Computed values

crystal, case, theory, remark, F–Si bond length to the surface [Å], H···A distance as acceptor A in O–H···A [Å], height above the topmost non-hydrogen atom of the adsorbate-free surface [Å]
"Si(100)(2×1) with 0.5 ML OH and 0.5 ML H paired on each dimer, with OH confined to one side of the row", "F atom (bonded to Si of the surface; accepting an H bond from O) of reacted NF3 (split into N (on Si) and 3 × F (on Si)), coverage 0.85 per nm²", r2SCAN+rVV10, other products may be lower, 1.68, 2.05, 0.3